r²SCAN + T-matrix and Boltzmann transport gives Mn on Si's site in 4H-SiC (P63mc) (4H polytype, quasi-cubic (k) Si site, charge -2, 5 unpaired electrons, no free-carrier scattering, 1e20 defects/cm³, averaged over directions) (remark: this method missed its lab check on dopants that give free carriers; the defect's scattering is probably a little low; leaves out scattering by the defect's spin or reorientation) a κ<sub>lat</sub> at 300 K with the defect modeled as a pure force-constant perturbation of 271 W/mK.